{"formula": "hydroxylated monoclinic ZrO₂ (1̄11) facet with 4.5 μ-OH groups per nm²", "case": "surface Zr atom (bonded to 7 O, and to O of the adsorbate; 1.2 Å below the adsorbate-free surface's top heavy atom) beside intact adsorbed CoCp(CO)2, coverage 0.75 per nm²", "xc": "HSE06 ΔSCF on r2SCAN+rVV10 geometries", "remark": "its lab check passed, but had no case like this; its calibration, in a metal, may not carry over; less sure, as electrons probably drifted into a level that the hole pulls down; less sure for a transition metal in a compound", "core-level Zr 3d5/2 binding energy (from the vacuum level of the adsorbate-free surface, calibrated to one measured line) [eV]": 186.66}